{"compound": "Fe4SnSe3S2", "space_group": "C2/c", "method": "r2SCAN+rVV10", "calculated E_gap [eV]": 0.69}
{"compound": "SnMo2Se5", "space_group": "P21", "method": "r2SCAN+rVV10", "volume [Å³/atom]": 22.7}
{"compound": "MgBe8P6", "space_group": "P2/c", "method": "DFT (r2SCAN)", "net magnetic moment μ [μB/atom]": 0.00}
{"compound": "Fe2RuO6", "space_group": "Pbcn", "method": "r2SCAN+U", "heat of formation [eV/atom]": -1.38}
{"compound": "FrNdCdPo3", "space_group": "Cmcm", "system": "(010) surface", "method": "r2SCAN+rVV10", "surface energy per unit area [J m⁻²]": 0.37}
{"compound": "Mn3NiC", "space_group": "Pm-3m", "method": "DFT (r2SCAN)", "volume [Å³/atom]": 11.8}
{"compound": "CdBr2Cl3", "space_group": "P-1", "system": "(1-10) surface", "method": "r2SCAN+rVV10", "surface energy per unit area [J m⁻²]": 0.20}
{"compound": "AgCO2F2", "space_group": "P21/c", "method": "DFT (r2SCAN)", "heat of formation [eV/atom]": -1.33}
{"compound": "spinel MnFe2O4", "space_group": "Fd-3m", "method": "r2SCAN+U+rVV10", "largest site-resolved magnetic moment [μ_B]": 3.98, "magnetisation μ_0M [T]": 0.76, "magnetic energy difference ΔE = E_other − E_FM (lowest-energy other order) [meV per magnetic atom]": -177, "experiment": "ordered moment 4.6 μB (spinel, for Mn, 4.2 K, tetrahedral A site, neutron diffraction), saturation magnetisation 0.515 T (spinel, 290 K)"}
{"compound": "CrAu7Bi", "space_group": "Cm", "method": "DFT (r2SCAN)", "volume [Å³/atom]": 18.9}
{"compound": "CsCu6F18", "space_group": "P2/m", "method": "r2SCAN+U", "net magnetic moment μ [μB/atom]": 0.00}
{"compound": "LaY2H6", "space_group": "Immm", "method": "DFT (r2SCAN)", "theoretical density [g/cm³]": 4.64, "energy relative to the most stable decomposition products [meV atom⁻¹]": 19, "cohesive energy [eV/atom]": 3.67, "density of states at the Fermi level [per eV per atom]": 0.26}